Calculated properties

Within DFT-r2SCAN, CsKMgBr2Cl2 (space group Pmc21) is found to have a magnetization M of 0.00 Bohr magnetons per atom.

Within DFT-r2SCAN, BaHf6N9Sr2 (space group P6_3/mmc, No. 194) is found to have a magnetization M of 0.00 Bohr magnetons per atom.

B2P4W (space group P6_3/mmc, No. 194) was studied in DFT-HSE06, where its magnetization M equals 0.00 Bohr magnetons per atom.

Hf3Na2O8 (space group P2_1/m, No. 11) was studied in r2SCAN0, where its magnetization M equals 0.00 Bohr magnetons per atom.

Mg4SiN4 (space group P21/m) was studied in DFT-r2SCAN, where its magnetization M equals 0.00 Bohr magnetons per atom.

Within DFT-r2SCAN, Fe4S2Sb5Sr2Ta3Ti2 (space group I-4m2, No. 119) is found to have a magnetization M of 0.00 Bohr magnetons per atom.

Within r2SCAN+rVV10, Mn2Ga2S5 (space group P-3m1) is found to have a magnetization M of 0.00 Bohr magnetons per atom.

Within DFT-r2SCAN, Ti6Ni16Si7 (space group Fm-3m) is found to have a magnetization M of 0.00 Bohr magnetons per atom.

Rb2Au3 (space group Immm) was studied in DFT-r2SCAN, where its magnetization M equals 0.00 Bohr magnetons per atom.

MnTiO4 (space group Cmmm) was studied in r2SCAN+U, where its magnetization M equals 0.00 Bohr magnetons per atom.

KLiSn2Te3 (space group P6_3mc, No. 186) was studied in HSEsol, where its magnetization M equals 0.00 Bohr magnetons per atom.

Within DFT-r2SCAN, Cu3GaS4 (space group P222_1, No. 17) is found to have a magnetization M of 0.00 Bohr magnetons per atom.

KNbS2 (space group P6_3/mmc, No. 194) was studied in r2SCAN+rVV10, where its magnetization M equals 0.00 Bohr magnetons per atom.

Be2C2La (space group P4/mbm, No. 127) was studied in DFT-r2SCAN (remark: the magnetic order is undecided), where its magnetization M equals 0.09 Bohr magnetons per atom.

Within r2SCAN+rVV10, Y4Sb3Te5 (space group Pmm2) is found to have a magnetization M of 0.00 Bohr magnetons per atom.

Hf2ReCu (space group Fm-3m) was studied in DFT-r2SCAN, where its magnetization M equals 0.00 Bohr magnetons per atom.